Simulation summary

[DFT (r2SCAN)] AlB2-type MgB2 (space group P6/mmm, No. 191), -0.8% [0001] uniaxial strain: phonon contribution to the basal-plane electrical resistivity at 300 K = 6.470 uOhm cm, c-axis electron-phonon resistivity at 300 K = 5.748 uOhm cm, electron-phonon coupling parameter = 0.677, average distance an electron travels between collisions at 300 K = 19.11 nm [experimental value: unstrained MgB2 (P6/mmm): resistivity 16 μΩ cm (single crystal, 270 K, approximate), electron–phonon coupling constant 0.9 (by McMillan's formula, from measured Tc and average phonon energy, mu* = 0.1 assumed)]
[DFT-PBEsol] rock-salt TiC (space group Fm-3m), -1.5% uniaxial strain along [111], other dimensions held: phonon contribution to the basal-plane electrical resistivity at 300 K = 11.68 uOhm cm, c-axis electron-phonon resistivity at 300 K = 10.66 uOhm cm, electron-phonon coupling parameter = 0.184, average distance an electron travels between collisions at 300 K = 24.11 nm [experimental value: unstrained TiC (Fm-3m): resistivity 58.8 μΩ cm (298 K); unstrained TiC (cubic, Fm-3m): resistivity 52.5 μΩ cm]
[DFT (r2SCAN)] AlB2-type ZrB2: phonon contribution to the basal-plane electrical resistivity at 300 K = 4.824 uOhm cm, c-axis electron-phonon resistivity at 300 K = 5.901 uOhm cm, electron-phonon coupling parameter = 0.126, average distance an electron travels between collisions at 300 K = 47.43 nm [experimental value: resistivity 9 μΩ cm, resistivity 9.2 μΩ cm (hexagonal)]
[DFT-PBEsol] rhombohedral InAg2 (space group R-3m, No. 166): phonon contribution to the basal-plane electrical resistivity at 300 K = 6.066 uOhm cm, c-axis electron-phonon resistivity at 300 K = 6.686 uOhm cm, electron-phonon coupling parameter = 0.384, average distance an electron travels between collisions at 300 K = 14.67 nm
[DFT (r2SCAN)] AlB2-type TiB2: phonon contribution to the basal-plane electrical resistivity at 300 K = 6.396 uOhm cm, c-axis electron-phonon resistivity at 300 K = 8.081 uOhm cm, electron-phonon coupling parameter = 0.126, average distance an electron travels between collisions at 300 K = 37.45 nm [experimental value: resistivity 6.6 μΩ cm (single crystal, 298 K), resistivity 6.5 μΩ cm (single crystal, along c, 293 K)]